According to r2SCAN with HSE06 band edges, a selenium-site vacancy (V_Se) in Sc2Se3 in Fddd (Wyckoff position 16e at (0.37, 0.12, 0.12)) (remark: further charges may be stable) has a transition level above valence band (+2/+1) of 1.40 eV, a transition level below conduction band (+2/+1) of 0.06 eV, a transition level above valence band (+1/0) of 1.44 eV and a transition level below conduction band (+1/0) of 0.02 eV.

According to HSE06, the nitrogen–vacancy complex (N_O–V_Zn) in InGaZnO4 in P2/m (ordered arrangement of the alloy atoms) (remark: N_O–v_Zn(+3) can rearrange into a lower defect; the host may rearrange around N_O–v_Zn(+3); N_O–v_Zn can rearrange into a lower defect) has a binding energy (positive if they attract) (Fermi level at mid-gap) of 2.92 eV.

At the r2SCAN with HSE06 band edges level, lanthanum at the barium position (La_Ba) in Ba3Bi2(PO4)4 in C2/c (Wyckoff position 4e at (0, 0.05, 0.25)) shows a unpaired electrons (charge +1) of 0.00, a unpaired electrons (charge 0) of 1 and a unpaired electrons (charge -1) of 0.00.

According to r2SCAN with HSE06 band edges, carbon at the oxygen position (C_O) in Bi2(SeO3)2(SeO4) in C2/c (Wyckoff site 8f, x = 0.02, y = 0.23, z = 0.93, chemical potentials fixed by the decomposition phases) (remark: further charges may be stable) has a formation energy with Fermi level at valence band top (charge +2) of 1.19 eV, a formation energy with Fermi level at valence band top (charge +1) of 4.02 eV and a formation energy with Fermi level at valence band top (charge 0) of 6.34 eV.